Calculated properties

tetragonal ordered K0.5Rb0.5LaSn2O6 [I4/mmm]
functional: PBE
theoretical density: 6.350 g/cm3
average nearest-neighbor distance ⟨dNN⟩: 2.215 Å
lattice parameter along the a axis: 5.813 Å
unit cell dimension c: 16.55 Å
avg. distance from Rb to its 12 NNs: 3.059 Å
avg. distance from K to its 12 NNs: 3.052 Å

monoclinic ordered Hf0.5Zr0.5TaNbN3 [Cm]
functional: PBE
theoretical density: 11.24 g/cm3
average nearest-neighbor distance ⟨dNN⟩: 2.203 Å
lattice parameter along the a axis: 12.29 Å
b: 3.036 Å
unit cell dimension c: 7.658 Å
β (conventional cell): 111.2 degrees

hexagonal Al3Th [P6_3/mmc]
functional: r2SCAN
theoretical density: 6.119 g/cm3
average nearest-neighbor distance ⟨dNN⟩: 2.845 Å
lattice parameter along the a axis: 6.547 Å
unit cell dimension c: 4.576 Å
avg. distance from Al to its 12 NNs: 3.095 Å
experiment: density = 6.14 g/cm³ (hexagonal, powder, experimental density; X-ray density is identical), a = 6.5 Å (Ni3Sn type)

hexagonal YLaCl6 [P-6]
functional: PBE
theoretical density: 3.531 g/cm3
average nearest-neighbor distance ⟨dNN⟩: 2.877 Å
lattice parameter along the a axis: 7.548 Å
unit cell dimension c: 4.198 Å
avg. distance from La to its 9 NNs: 2.953 Å
avg. distance from Y to its 9 NNs: 2.871 Å